Within DFT-r2SCAN, an In atom (bonded to 5 O; to 6 O without the defect; 3.20 Å from the defect) at interstitial H (charge -1; as H on metal; nearest metals Zn at 1.7 Å, Zn at 1.9 Å, In at 2.5 Å, Zn at 2.6 Å and Zn at 2.7 Å) in amorphous In-Zn oxide (In:Zn = 1:5) (remark: such values missed their lab check, which had only other elements; a learned potential made the glass; usually not the lowest form at this charge) is found to have a ¹¹⁵In NQCC (C_Q) of 135 MHz and an EFG asymmetry parameter η of 0.21.
Bis(ethylcyclopentadienyl)ruthenium adsorbed on a full inhibitor layer of 3-hexyne (bound by hexyne → C6H9* + ½ H2; 2.8 per nm²) on bare TiN(100) (1.78 nm² cell) was studied in transition-state theory on optB88-vdW//r²SCAN+rVV10 (remark: not checked against measurements; its electronic state is in doubt; with estimated vibrations), where its Arrhenius activation energy Ea,des for desorption of the intact molecule, T = 250 °C equals 0.81 eV, its base-10 logarithm of the rate constant for desorption of the intact molecule in s⁻¹ at 150 °C equals 8.6, its base-10 logarithm of the rate constant for desorption of the intact molecule in s⁻¹ at 250 °C equals 10.5 and its base-10 logarithm of the rate constant for desorption of the intact molecule in s⁻¹ at 350 °C equals 11.7.
Within rev-vdW-DF2, As in place of one Si atom in the top plane of the Ru/Si-terminated CsCl-type RuSi(110) surface is found to have an As height above the topmost atoms of the clean surface of 0.60 Å, an off-center displacement of As of 0.60 Å, an As–Ru nearest-neighbour distance of 2.61 Å, an As–Si nearest-neighbour distance of 2.99 Å, an As Bader charge of -0.05 e and a greatest distance moved by a host atom of 0.07 Å.
A Ga atom (bonded to 5 O; 3.60 Å from the defect) at an O vacancy (charge 0; the missing O was bonded to 3 Ga; nearest metals Ga at 1.4 Å, Ga at 1.5 Å, Ga at 2.1 Å, Ga at 3.2 Å and Ga at 3.3 Å) in amorphous gallium-zinc oxide (5:1 Ga:Zn) was studied in DFT-r2SCAN (remark: not checked against measurements; a learned potential made the glass; with the core hole its sign may differ), where its initial-state chemical shift of the Ga 1s binding energy from its mean in the defect-free film equals 0.09 eV and its Ga 1s binding energy shift in the initial-state approximation, relative to the same atom without the defect equals 0.07 eV.
the ring fragment cyclo[CH2CH2CH2CH2CH2CH] bound to the Si-terminated (111) surface of C54-type TiSi2 was studied in rev-vdW-DF2 (remark: this method missed its lab check), where its energy of formation from CH4(g) and H2(g) equals 3.73 eV.
Within HSE06 on r²SCAN+rVV10 geometries, t-phase ZrO2 (space group P42/nmc) with 12.5 cation% In and 12.5 cation% Ta (zero external stress, random alloy modelled by one Zr24In4Ta4O64 SQS) (remark: not checked against measurements) is found to have a highest occupied electronic level measured from that of the polar Pca2_1 structure, with energies lined up at the anions of -0.11 eV and a conduction band minimum relative to that of the polar Pca21 phase (aligned at the anions) of 0.11 eV.
Within ωB97X-D3(BJ), gaseous cyclohexanone⁺ (doublet, cation of: cyclohexanone) is found to have a bond length between C and O of 1.190 Å, a shortest C–C bond of 1.529 Å, a largest bonded C–C distance of 1.549 Å, a shortest distance between bonded carbon and hydrogen atoms of 1.098 Å and a maximum bond length d_max(C–H) of 1.105 Å.
an N vacancy in the near-interface region of Si3N4 on polar-face Al0.25Ga0.75N (4.0 Å deep in a-Si3N4 on N-face Al0.25Ga0.75N (000-1), interface 2, 3 Si neighbours) was studied in DFT-HSE06 (remark: one site in one model; one charge is only metastable; this method missed its lab check; includes rebonding), where its vertical charge transition level above the Al0.25Ga0.75N VBM (charge 0 → +1) equals 2.17 eV, its E(q = +1, geometry of q = 0) − E(q = +1, relaxed geometry) equals 1.75 eV and its configuration-coordinate difference ΔQ between the +1 and 0 charge states equals 6.5 amu^½ Å.
Ni(cyclo[CCHCHCHCH])Cp adsorbed on Al/Ni-terminated NiAl(110) was studied in rev-vdW-DF2, where its nearest-neighbour distance from adsorbate Ni to surface Ni equals 2.46 Å, its nearest-neighbour Ni_ads–Al_surf distance equals 2.68 Å, its nearest-neighbour C_ads–Ni_surf distance equals 1.99 Å, its nearest-neighbour C_ads–Al_surf distance equals 2.23 Å, its maximum Ni–C bond distance in the adsorbate equals 2.16 Å and its r_max(C–C), adsorbate-internal bonds equals 1.48 Å.
the gas-phase reaction SiMe3Et → SiMe2Et + Me was studied in ωB97M-V//PBE0-D3(BJ), where its BDE at 298 K equals 395.4 kJ mol⁻¹, its reaction free energy at 298 K and 1 bar equals 345 kJ mol⁻¹, its reaction free energy at 500 K and 1 bar equals 310 kJ mol⁻¹ and its reaction free energy at 700 K and 1 bar equals 275 kJ mol⁻¹.
An In atom (bonded to 3 Cl) of gaseous indium trichloride (InCl3) (isolated gas-phase molecule) was studied in r²SCAN ΔSCF on r²SCAN+rVV10 geometries (remark: its lab check passed, but lacked some of these elements; its calibration, in a metal, may not carry over), where its indium 3d5/2 ionisation energy referred to the vacuum level and calibrated against one measured line equals 453.29 eV.
Within optB88-vdW//PBE0-D3(BJ), the gas-phase reaction CH3CH(CH3)NH2 → CH3CHCH3 + NH2 (remark: not checked against measurements) is found to have a molar reaction enthalpy at 298 K of 342.0 kJ mol⁻¹.
Within PBEsol on rescaled r²SCAN geometries, interstitial C diffusion in tetragonal TiAl (P4/mmm) (remark: not checked against measurements; run without spin, though r2SCAN would give the crystal moments; reaching this path from the most stable site may cost more) is found to have a migration barrier for 3D diffusion without ZPE correction of 2.61 eV and a migration energy Em for three-dimensional diffusion including r2SCAN ZPE of 2.56 eV.
Within r²SCAN+rVV10, a 2-atom Ru cluster on Rh(111) (lowest form found, unreacted with the surface) (remark: this method missed its lab check; the slab's magnetism may be an artefact; its magnetic state differs between methods) is found to have an energy gain per atom on clustering of isolated adatoms (positive if clustering is favorable) of 0.26 eV, an E_(N−1) + E1 − EN (adsorbed clusters and isolated adatom) of 0.53 eV, an energy per metal atom referenced to the bulk phase of the metal of 1.81 eV and a binding energy per atom relative to free atoms (positive = bound) of 4.86 eV.
ZrCl4 adsorbed on amorphous Al2O3 with 7.2 OH per nm² (coverage 0.90 per nm², intact) was studied in r²SCAN+rVV10 (remark: one small patch, and a learned potential made the glass; the surface is metastable, as it has a lower form; a bond of the surface opens), where its deformation energy of the substrate equals 1.53 eV, its molecular deformation energy on adsorption equals 2.44 eV, its interaction energy of adsorbate and substrate frozen in their adsorbed geometries equals -6.60 eV, its nonlocal correlation contribution to the adsorption energy (dispersion) equals -0.57 eV, its ΔZPE of adsorption equals 0.03 eV and its ω_max of the adsorbate (harmonic) equals 364 cm⁻¹.
the third intermediate in the aqueous cleavage of the Si-O bond of SiF3-OSi(OH)F2 (a cluster model of SiO2) by HF (3 further explicit waters, etchant at 1 mol/L, associative path; at this point: adduct) was studied in B3LYP-D4/C-PCM, where its Si–O(leaving group) distance equals 1.934 Å.
Pca21-phase Hf0.5Zr0.5O2 doped with 6.25% Y and 3.12% Ce (cation-site basis) and containing 1.56% compensating O vacancies (O-site basis) (zero external stress, random alloy modelled by one Zr15Hf14Y2CeO63 SQS) was studied in DFT (LDA) (remark: not checked against measurements), where its bulk modulus (Voigt–Reuss–Hill average) equals 225 GPa and its Hill average of the shear modulus, μH equals 102 GPa.
The etch step (*Si)2(*SiF)Si• + BCl3(g) → (*Si)2(*SiF)SiCl + BCl2(g) (the dangling bond taking Cl from BCl3) on Si(100)-(2×1) passivated with one F per dimer atom (two per dimer) (1.18 nm^2 surface supercell) was studied in r²SCAN+rVV10, where its ZPVE correction to ΔE_rxn (separated products relative to separated reactants) equals -0.04 eV.
Within DFT-r2SCAN, an O atom (bonded to 2 In and 2 Zn; to 2 In and 1 Zn without the defect; 3.28 Å from the defect) at an O vacancy holding two H (charge +2; as one H on metal and a hydroxyl; the missing O was bonded to 2 In and 2 Zn; nearest metals Zn at 1.9 Å, Zn at 2.0 Å, In at 2.3 Å, In at 2.7 Å and Ga at 3.5 Å) in amorphous InGaZnO4 of low density (5.24 g/cm³) (remark: not checked against measurements; a learned potential made the glass; without the cell's charged background, about 0.2 eV higher per unit of positive charge; with the core hole its sign may differ) is found to have an initial-state chemical shift of the O 1s binding energy from its mean in the defect-free film of -0.09 eV and an O 1s binding energy shift in the initial-state approximation, relative to the same atom without the defect of -0.13 eV.
Within optB88-vdW//r²SCAN+rVV10, the reaction O-H* + Ru(acac)2(CO)2 → O-Ru(acac)(CO)2* + Hacac (Ru(acac)2(CO)2 = bis(acetylacetonato)dicarbonylruthenium) at a full inhibitor layer of (dimethylamino)trimethylsilane (bound by SiMe3(NMe2) + H* → SiC3H9* + C2H7N; 2.8 per nm²), less one molecule per cell, on a-SiO2 with an OH site density of 4.1 sites/nm² (simulation cell cross-section 1.45 nm²) (remark: not checked against measurements; one patch of a glass that a learned potential made; the slab has a lower form) is found to have a reaction energy to the adsorbed products, relative to the separated reactants of -0.31 eV and an E(separated products) − E(separated reactants) of 0.70 eV.
BBB adspecies on the Al termination of Al3Ti(110) was studied in rev-vdW-DF2 (remark: the surface itself rearranges), where its nearest-neighbour B_ads–Al_surf distance equals 2.07 Å, its nearest-neighbour B_ads–Ti_surf distance equals 2.20 Å and its r_max(B–B), adsorbate-internal bonds equals 1.67 Å.
Within RPBE on rescaled rev-vdW-DF2 geometries, O substituting for one Cu atom at a depth of 1.8 Å in Cu(100) (oxygen relaxes away from the ideal site) (remark: the same calculation in rev-vdW-DF2 missed its lab check on pure metals; metastable, as the impurity lies over 1 eV lower away from the site) is found to have a substitution energy of O for Cu (O referenced to gas-phase H2O minus H2, Cu to solid Cu) of 2.88 eV and an E_segr from a like site at 5.4 Å depth to this site (negative if exothermic) of -0.02 eV.
Within scalar-relativistic r²SCAN, an isolated Zn⁰–Ba⁰ atom pair (lowest-energy state found, separate α and β spatial orbitals) is found to have a N↑ − N↓ at 1 Å separation of 2, a N↑ − N↓ at 1.1 Å separation of 2, a N↑ − N↓ at 1.2 Å separation of 2, a N↑ − N↓ at 1.3 Å separation of 2, a N↑ − N↓ at 1.4 Å separation of 2 and a N↑ − N↓ at 1.5 Å separation of 2.
Within r²SCAN+rVV10, the reaction CH3O3S* → CH3O2S* + O* at a full inhibitor layer of methanesulfonic acid (bound by MeSO3H → CH3SO3* + ½ H2; 5.7 per nm²) on clean ruthenium (0001) surface (simulation cell cross-section 1.57 nm²) (remark: this method missed its lab check on layers' densities and losses; the products may lie far above their lowest places) is found to have an energy of reaction to the adsorbed products of 1.64 eV.
the reaction SiHN(C(CH3)(NCH3))(CH3)* → Me-amd* + SiH* on Si-terminated CoSi2(111) (Me-amd: N,N'-dimethylacetamidinate) was studied in r²SCAN+rVV10//rev-vdW-DF2 (remark: the same calculation in rev-vdW-DF2 missed its lab check), where its intrinsic activation energy of the surface step, from the adsorbed reactant equals 1.08 eV.
An Al atom (bonded to 3 C, and to N of the surface) of intact adsorbed AlMe3 on adsorbate-free cubic-phase TaN(100) with structural distortion (θ = 0.65 nm⁻²) was studied in RPBE ΔSCF on r²SCAN+rVV10 geometries (remark: not checked against measurements; the thin slab distorts; the surface is metastable, as it has a lower form; the slab is probably too thin, so it may be 0.4 eV off), where its core-level Al 2p3/2 binding-energy shift (relative to Al bonded to 3 C in gaseous AlMe3, after adding the adsorbate-free surface's work function) equals -2.26 eV.
A Pt atom (bonded to 1 O at 2.12 Å and 9 Pt at 2.74 to 2.86 Å; in the electrode's outer plane) in a stack of monoclinic HfO2(010) between Pt(111) electrodes was studied in PBEsol ΔSCF on r²SCAN geometries (remark: atoms' shifts narrowly missed their lab check; one small model of the interface), where its shift in Pt 4f binding energy from its average over the electrode's interior platinum atoms equals 0.33 eV, its initial-state contribution to the Pt 4f core-level shift relative to the mean line inside the electrode equals 0.27 eV and its final-state term of ΔEB(Pt 4f) relative to the mean EB in the electrode interior equals 0.06 eV.
Within r²SCAN + T-matrix and Boltzmann transport, a substitutional In dopant in cubic C (Fd-3m) (net charge: +1, unpaired electrons: 2, free-carrier scattering omitted) (remark: this method missed its lab check on dopants that give free carriers; leaves out scattering by the defect's spin or reorientation; rough, as it's largely extrapolated to long waves; rough, as its spin state depends on the k-points) is found to have a kL (300 K, defect conc. 1e21 cm⁻³) of 88.3 W/(m·K).
Within DFT-HSE06, orthorhombic NbPd2 (Immm) (structure optimized with r2SCAN, axes chosen so that c > b > a) is found to have a ballistic conductance per unit area across the (001) plane of 0.577 ×10¹⁵ S/m², a ballistic conductance per unit area across the (100) plane of 1.01 ×10¹⁵ S/m², a ballistic conductance per unit area across the (010) plane of 0.888 ×10¹⁵ S/m², a ballistic conductance per unit area across the (110) plane of 0.993 ×10¹⁵ S/m², a ballistic conductance per unit area across the (101) plane of 0.999 ×10¹⁵ S/m² and a ballistic conductance per unit area across the (011) plane of 0.844 ×10¹⁵ S/m².
Within r²SCAN+rVV10, interstitial O at the coincidence interface of C54 TiSi2(001) with two sheets of graphene (most stable interstitial site, one solute atom per 0.59 nm², matched at 1:4 surface cells, rotated by 0.1°, graphene strained by -2.8% and -3.4%, with a the shortest axis and c the longest) (remark: not checked against measurements; an idealized interface, with no sites tried inside the graphene) is found to have a ΔE_seg (bulk interstitial reference in TiSi2, negative = segregation favored) of -2.79 eV.
Al substituting for Rh at the asymmetric 52.2° grain boundary (3 -4 0)/(2 -11 10) (Σ75) in CsCl-type RhAl (lowest arrangement found, 3.01 antisite atoms per nm²) was studied in r²SCAN + Landauer transport (remark: this method missed its lab check on pure metals' clean boundaries), where its specific resistance equals 4.87 fΩ m², its R̄ (incident from (3 -4 0) grain) equals 67.1 %, its R̄ (incident from (2 -11 10) grain) equals 67.0 % and its G/A (Landauer) equals 0.1377 ×10¹⁵ S/m².
Within ωB97M-V//ωB97X-D3(BJ), the reactant complex of the gas-phase reaction Ru(C2H5)Cp(CO) + Si(OH)(CH3)(OSiH3)2 → RuH(OSi(CH3)(OSiH3)2)(C2H5)Cp(CO) (singlet; second reactant: a molecular model of a silanol beside a methyl; surface modeled: a low-k organosilicate) (remark: not checked against measurements) is found to have a ΔH_298 with respect to the isolated reactants of -44.9 kJ mol⁻¹.